Calculated properties

Cleavage fracture on (111) planes in InP (space group F$\bar{4}$3m) (fracture surfaces ending in In and P layers respectively, originally 2.56 Å apart) was studied in r²SCAN, where its dangling-bond density of the as-cut surface equals 6.6 per nm² and its longitudinal modulus along the plane normal equals 129 GPa.
Cleavage fracture on (11$\bar{2}$0) planes in Zr (space group P6$_{3}$/mmc) (cut across the 1.62 Å interlayer gap) was studied in r²SCAN, where its dangling-bond density of the as-cut surface equals 41.4 per nm² and its longitudinal modulus along the plane normal equals 153 GPa.
Cleavage on the (110) plane of GaN (space group F-43m) (cut between atomic planes 1.59 Å apart, with Ga and N outermost on both sides) was studied in r²SCAN, where its dangling-bond density of the as-cut surface equals 13.9 per nm² and its longitudinal modulus along the plane normal equals 377 GPa.